First-principles data

DD-PBE0 run on Cl-doped amorphous Ga-Zn-O (one Cl_O, Ga:Zn = 2:1), at an O site originally bonded to Ga at 1.94 Å, Zn at 1.97 Å, Zn at 1.98 Å, Ga at 2.13 Å (remark: a learned potential made the glass; not checked against measurements; one site in one model) finished: reaction energy for filling the oxygen vacancy with ½Cl₂ (charge state 0 → +1, Fermi level at the CBM, negative if favorable) = -1.32 eV, reaction energy for filling the oxygen vacancy with ½Cl₂ (charge state +2 → +1, Fermi level at the CBM, negative if favorable) = -3.14 eV
r2SCAN+rVV10 run on clean Mo(110), band of the symmetric C-H stretch of CH3 bonded to three Mo (one mode per cell) at the reacting site after the step NMe2* → NMe* + CH3* (earlier: NMe2 is adsorbed alone), 1.1 nm² cell (remark: the product may have lower forms) finished: bond length averaged over the stretching bonds = 1.120 Å, Cartesian interatomic force constant along the bond = 23.8 eV/Å²
PBEsol at r2SCAN's lattice run on AlN, B_{Al}-S_{N} pair, charge -1, Cs symmetry finished: B–N separation averaged over 3 neighbours of the defect's boron atom (72-site supercell, single-k-point sampling) = 1.661 Å
rev-vdW-DF2 run on BHOC(CF₃)(CHC(CF₃)(O))* → hfac* + BH* on Rh(100), hfac: hexafluoroacetylacetonate (remark: further bonds break past the saddle) finished: B–O distance in the transition state, breaking bond = 2.00 Å, transition-state imaginary-mode wavenumber with immobile slab atoms, sign dropped = 313 cm-1, Q_ads^TS (Bader, net) = -0.91 e, ΔZPE‡ (forward) = -0.06 eV
r²SCAN run on regular Si-O bond near the interface of SiO₂ on the polar faces of GaN, 1.3 Å into the amorphous SiO2 from interface 1, the Ga face, (0001), of GaN against SiO2, total charge 0, reaction: Si-O + NH3 → Si-NH2 + H-O (remark: one path at one site in one model; only H's modes are counted, with one too many at the saddle; not checked against measurements) finished: zero-point energy contribution to the forward reaction barrier for hydrogen (¹H) = -0.048 eV, zero-point correction to the forward migration or reaction barrier for ²H = -0.034 eV, zero-point correction to the reverse barrier with hydrogen = 0.002 eV, ZPVE correction to the reverse reaction barrier with D = 0.001 eV, zero-point energy correction to the reaction energy, with hydrogen = -0.050 eV, zero-point energy correction to the reaction energy, with deuterium = -0.035 eV
RPBE run on individual Si atom on the (100) surface of Ni (remark: not checked against measurements) finished: energy change on adsorbing an isolated atom on the surface (negative if bound) = -5.339 eV
r²SCAN run on In-Ga-Zn oxide (amorphous, 5:1:3 metal atomic ratio), H atom (neighbours Zn at 1.62 Å (which has 3 O), In at 2.09 Å (5 O); nearest O at 2.58 and 2.62 Å) at an O vacancy holding one H (charge -1; as H on metal; the missing O was bonded to 3 In and 1 Zn; nearest metals In at 2.0 Å, In at 2.0 Å, Zn at 2.3 Å, In at 2.5 Å and In at 3.7 Å) (remark: such values missed their lab check, which had only other elements; a learned potential made the glass; it may ionize in a larger cell; metals trap two of the electrons, and in HSE06 such forms are almost never as stable as charge +1) finished: ²H quadrupolar coupling constant (C_Q) = 0.044 MHz, EFG asymmetry parameter η = 0.50
ωB97X-D3(BJ) run on reaction CoCl₂ + (CH₃)₂NNH₂ → Co(CH₃N(CH₃)NH)Cl + HCl in the gas phase finished: ΔSr(T = 298 K, P = 1 bar) = 0.0 J/(mol K), ΔZPVE from reactants to products = -15.7 kJ mol⁻¹
RPBE//rev-vdW-DF2 run on O₂* → 2 O* on Me-amd-precovered Ir(111) (2.5 Me-amd nm⁻²), 1.61 nm² cell, Me-amd: N,N'-dimethylacetamidinate (remark: an adsorbed state may be short-lived) finished: activation barrier relative to the adsorbed reactant = 0.07 eV
binary-encounter-Bethe (BEB) theory on Hartree-Fock orbitals with an ωB97M-V threshold run on gaseous BH2(NiPr2), name: (diisopropylamino)borane (remark: not checked against measurements) finished: rate coefficient for ionization by electron impact (Maxwell–Boltzmann distribution, k_BT_e = 2 eV) = 3.2e-16 m³/s, rate coefficient for ionization by electron impact (Maxwell–Boltzmann distribution, k_BT_e = 3 eV) = 2.9e-15 m³/s, rate coefficient for ionization by electron impact (Maxwell–Boltzmann distribution, k_BT_e = 5 eV) = 2.1e-14 m³/s, rate coefficient for ionization by electron impact (Maxwell–Boltzmann distribution, k_BT_e = 10 eV) = 1.3e-13 m³/s
r2SCAN+rVV10 run on bare monoclinic-phase HfO₂ (001) substrate, C atom (in C4H10AlO; bonded to 3 H and C; one of 2 alike) of reacted AlMe2(OiPr) (split into C4H10AlO (on Hf and O) and CH3 (on Hf)), coverage 0.95 per nm² (remark: the surface is metastable, as it has a lower form; other products may be lower) finished: bond distance R(C–H) = 1.09 Å, length of the C–C bond = 1.51 Å, height above the topmost non-hydrogen atom of the adsorbate-free surface = 3.1 Å
r²SCAN run on CuAl2 [I4/mcm], Cl at a vacancy of Al near Al on Cu's site finished: Cl offset from the closest perfect-lattice Al site = 1.32 Å
LC-ωPBE-D3(BJ)/SMD//B3LYP-D4 run on Al(OH)₂(H₂O)-NHAl(OH)₂(H₂O) + HF₂⁻ + NH₄⁺ reaction (aqueous, Al-N cleavage, AlN cluster model), 3 further explicit waters, etchant at 1 mol/L, its parts already together, a path on which the metal first binds the new group (remark: this method missed its lab check; includes the metal's uptake of water; the metal may hold too few waters; forms with a further bridge, which can be much lower, were left out) finished: G(TS1) − G(separated reactants) for Al–F formation at 25 °C = 1.0 kJ mol⁻¹, relative Gibbs energy of intermediate 1 (bond intact, new group other than H2O on the metal center, 25 °C, separated reactants = 0) = -39.8 kJ mol⁻¹, G(TS2) − ΣG(isolated reactants) for the Al–F bond-forming step at 25 °C = -14.3 kJ mol⁻¹, Gibbs free energy change at 25 °C from the separated reactants to the second intermediate, with the bond intact and a new non-water ligand on the metal center = -61.0 kJ mol⁻¹
RPBE run on ScAl [Pm-3m], added Sc atom, having taken the site of one Al, which it pushed off (remark: may depend on the cell's size; it's magnetic in only some functionals) finished: m_loc(Sc defect), sign relative to the total moment of the cell = 0.00 μ_B
r2SCAN+rVV10//rev-vdW-DF2 run on reaction CH4* → CH3* + H* on Si-terminated PtSi(011) (axes b < a < c) precovered with 3.8 CH3 per nm², 1.58 nm² cell (remark: not checked against measurements) finished: ΔE of reaction with adsorbates at infinite separation = -1.23 eV
HSE06-D3(BJ)//r2SCAN+rVV10 run on (2×1)-reconstructed Si(100) surface with each dimer atom capped by a single H, etch step (*Si)2(*SiH)SiF + HF(g) + H2O(g) → (*Si)(*SiH)SiF2 + *SiH + H2O(g) (HF breaking the Si-Si back bond, with H2O as the proton's relay; doped with P; P in place of a subsurface Si, two bonds from the site), 1.18 nm² cell (remark: not checked against measurements; a state is metallic, and so sensitive to the k-mesh; for very heavy doping, and the dopant's effect is uncertain by about 0.1 eV; its electronic state is in doubt) finished: reaction energy from separated reactants to separated products = 0.01 eV, relative energy of the adsorbed product state (separated reactants = 0) = -0.34 eV
LDA run on (Zn, Ti) co-doped layered hexagonal AlN with 16.7% Zn and 16.7% Ti on the cation sites, layers held flat, clamped to the wurtzite phase's (0001) plane at -1% biaxial strain, one quasi-random Al32Zn8Ti8N48 cell (remark: not checked against measurements) finished: energy difference from the wurtzite film, E − E_film(wurtzite) = 371.4 meV per formula unit
HSE06 on r2SCAN geometries run on In-Ga-Zn oxide (amorphous, 1:3:6 metal atomic ratio), O atom (neighbours Ga at 1.81 Å (which has 4 O), Zn at 1.90 Å (4 O), Zn at 1.97 Å (4 O); 2.46 Å from the defect) at an O vacancy (charge 0; the missing O was bonded to 2 Ga and 2 Zn; nearest metals Ga at 1.5 Å, Zn at 1.6 Å, Zn at 2.3 Å, Ga at 2.7 Å and Ga at 3.5 Å) (remark: such values missed their lab check; a learned potential made the glass) finished: oxygen-17 quadrupolar coupling C_Q = 5.03 MHz, EFG asymmetry parameter η = 0.73
PBEsol on r2SCAN+rVV10 geometries run on a shorted capacitor of polar (Pca21) ZrO2 (001) between Ti-ended TiN(111) electrodes, 8 cation planes thick, rock-salt TiN strained to fit the film, abrupt single-domain model, polarization counted from cubic fluorite, with 1/2 O removed and 1/2 F added for each outermost cation at its top interface, polarized away from the top interface (remark: not checked against measurements; a band edge is near the Fermi level in r2SCAN+rVV10, so carriers may spill into the film) finished: out-of-plane electric field Ez inside the film (negative if antiparallel to P) = -2.2 MV/cm
DD-RSH-CAM run on ZnInGaO₄ [R3m, rhombohedral], K_{Ga} center finished: no-phonon line energy for electron trapping by the defect in charge state 0 = 2.58 eV, reorganisation energy λ for electron capture by a centre of charge 0 = 1.10 eV, average vibrational quantum for electron capture by a centre of charge 0 = 49 meV, S (Huang–Rhys, lower bound) for e⁻ capture at q = 0 = 22.4, classical electron capture barrier ΔEb (initial charge 0) = 0.49 eV, luminescence band maximum for radiative capture of an electron by the defect with charge 0 = 1.48 eV
r²SCAN run on amorphous In-Zn oxide (In:Zn = 1:3), O atom (bonded to 1 In and 3 Zn; 3.43 Å from the defect) at an O vacancy (charge +2; the missing O was bonded to 4 Zn; nearest metals Zn at 1.8 Å, Zn at 1.9 Å, Zn at 2.0 Å, Zn at 2.1 Å and Zn at 3.0 Å) (remark: not checked against measurements; a learned potential made the glass; without the cell's charged background, about 0.2 eV higher per unit of positive charge; with the core hole its sign may differ) finished: initial-state O 1s core-level shift (CLS) from the mean O binding energy in the defect-free film = -0.21 eV, O 1s BE shift (initial state only, same atom, defective minus pristine) = 0.12 eV
r2SCAN+rVV10 run on adsorbed molybdenum cluster of 6 atoms on clean monoclinic ZrO₂(-111), lowest form found, unreacted with the surface (remark: this method missed its lab check) finished: formation energy per atom relative to the bulk metal = 2.28 eV, per-atom atomisation energy of the adsorbed cluster into gas-phase atoms, leaving the clean slab = 3.71 eV, dissociation energy into adsorbed 4-atom and 2-atom clusters = 3.08 eV, dissociation energy into adsorbed 3-atom and 3-atom clusters = 3.58 eV
r2SCAN+rVV10 run on hydroxyl-terminated α-Al₂O₃(0001) (15.3 μ-OH/nm²), loss peak (mostly the O-H stretch of weakly hydrogen-bonded OH bonded to two Al and Hf) in the infrared difference spectrum (after less before, reacting groups only, field normal to the surface, 20 cm-1 line width) of the step O-H* + (O)2HfCl2* → (O)3HfCl* + HCl (earlier: HfCl4 binds at O-H and loses Cl as HCl, then the grafted group loses Cl as HCl to another O-H), 1.4 nm² cell (remark: not checked against measurements; the product may have lower forms) finished: infrared (IR) absorption intensity lost per simulation cell, as for one line of the same height = 44 km/mol
GGA-PBEsol run on ZB AlN containing 16.7% beryllium and 16.7% titanium (cation basis), stress-free, one quasi-random Al32Be8Ti8N48 cell (remark: not checked against measurements) finished: total energy relative to the wurtzite structure = 40.7 meV per formula unit
r²SCAN run on heavily doped ZnTe (F-43m) with 1.56% substitution of Te by As ([As] = 2.8×10²⁰ cm⁻³), periodic array of neutral dopants, at the undoped r2SCAN+rVV10 lattice, no spin-orbit coupling (remark: not checked against measurements) finished: depth of the Fermi level below the VBM (pristine host, same hole density, compensating jellium) = 0.102 eV
TASK on r2SCAN geometries run on Mn-doped 4H-SiC (P6₃mc, 1.3×10²¹ cm⁻³, 2.78% of Si sites substituted), periodic array of neutral dopants, site beside 4 C (quasi-cubic), at the undoped r2SCAN lattice, site symmetry 3m, no spin-orbit coupling (remark: not checked against measurements; another form is close in energy, and other methods may prefer it) finished: dopant-induced shift of the lowest split conduction-band-edge level in the minority spin channel = -0.178 eV, share of the minority-spin CBM spectral weight carried by the lowest split level = 53 %, energy shift on doping of the second-lowest component of the split conduction band minimum in the minority-spin channel = 0.131 eV, spectral weight of the 2nd-lowest sublevel of the split CB edge for minority spin = 33 %
HSE06 on r2SCAN geometries run on amorphous In-Ga-O with In:Ga = 3:1, O atom (bonded to 2 In and 1 Ga; to 4 In without the defect; 2.30 Å from the defect) at an O vacancy with one H 2.3 Å away (charge -1; as H on metal; the missing O was bonded to 4 In; the metals nearest to the vacant site are Ga at 1.6 Å, In at 2.2 Å, In at 2.3 Å, In at 2.6 Å and In at 3.7 Å) (remark: such values missed their lab check; a learned potential made the glass; it may ionize in a larger cell; metals trap two of the electrons, and in HSE06 such forms are almost never as stable as charge +1) finished: oxygen-17 quadrupolar coupling C_Q = 3.10 MHz
rev-vdW-DF2 run on OH-terminated α-cristobalite SiO₂(101) with 4.9 single Si-OH groups per nm², band of the bend of OH bonded to Si (mixed with the Si-O stretch of OH bonded to Si; motion of the slab's own bonds; the 3rd highest in wavenumber of 3 such; one mode per cell) at the reacting site after the step O-H* + HfCp(NMe2)3 → O-Hf(C5H5)(NMe2)2* + HNMe2, 1.6 nm² cell (remark: not checked against measurements; the product may have lower forms) finished: IR intensity per cell from the dynamic dipole normal to the surface = 3.6 km/mol
r2SCAN+rVV10 run on SnS-type monolayer of SnSiTe₂ (Si and Te above, Sn and Te below), uniform polarization reversal at fixed lattice, s is the path length over all atoms (remark: not checked against measurements) finished: polar displacement of the metal atoms along the armchair direction at s = 0.88 Å = -0.24 Å, polar displacement of the metal atoms along the armchair direction at s = 1.04 Å = -0.35 Å, polar displacement of the metal atoms along the armchair direction at s = 1.16 Å = -0.41 Å
G0W0 from r2SCAN + r2SCAN+rVV10 relaxation energies run on GaAlSb₂ [P-4m2, tetragonal], Ir_{Ga} center, an ordered alloy (remark: spin-orbit coupling matters here, and is left out; less sure for a partly filled d or f shell; a lower state may be missing; not converged with the cell's size; not checked against measurements) finished: E(+1/0) - E_VBM = 0.46 eV, E(0/-1) - E_VBM = 0.83 eV
transition-state theory with Eckart tunneling on ωB97M-V//ωB97X-D3(BJ) run on gas-phase reaction CpRh(C4H6) + PH₃ → Rh(CH₂CHCHCH₂)(PH₂) + C5H6 (remark: this method missed its lab check on rates) finished: log10 of the bimolecular rate constant in cm³/(molecule·s) at 100 °C (high-pressure limit) = -33.2, log10 of the bimolecular rate constant in cm³/(molecule·s) at 200 °C (high-pressure limit) = -29.0, log10 of the bimolecular rate constant in cm³/(molecule·s) at 300 °C (high-pressure limit) = -26.3, log10 of the bimolecular rate constant in cm³/(molecule·s) at 400 °C (high-pressure limit) = -24.3
r²SCAN run on amorphous In-Ga-Zn oxide (In:Ga:Zn = 2:3:1), In atom (with a share of the trapped electrons; neighbours O at 2.10, 2.13 and 2.16 Å; nearest metal Ga at 2.65 Å; 1.34 Å from the defect) at an O vacancy (charge 0; the missing O was bonded to 1 In and 2 Ga; nearest metals In at 1.3 Å, Ga at 1.8 Å, Ga at 2.4 Å, In at 3.3 Å and Zn at 3.5 Å) (remark: a learned potential made the glass) finished: increase in s-electron count within the atomic sphere relative to the same atom without the defect = 0.13